Computed values

Ba2HgFeS4 (#123) ((110) plane strained biaxially by +1%) was studied in HSEsol, where its maximum local spin moment equals 3.280 μB. SiCl3 (#12) was studied in rev-vdW-DF2, where its calculated energy gap equals 4.87 eV. CaCd2As2 (#164) (lattice parameters set to CaCd2Sb2 values) was studied in PBEsol0, where its calculated energy gap equals 0.85 eV. BaZr3O6 (R32) (at 10 GPa) was studied in LDA, where its volume per atom equals 12.5 Å³ per atom.